First-principles data

With hybrid DFT (HSE06), we obtain for α-caesium lead iodide a calculated bandgap of 2.0 eV. Calculations on GePd₄Pt₂Si₂ (space group Amm2, #38) with DFT (PBE) yield a lattice parameter a of 3.635 Å, a lattice constant b of 11.01 Å and a c-axis length of 6.761 Å.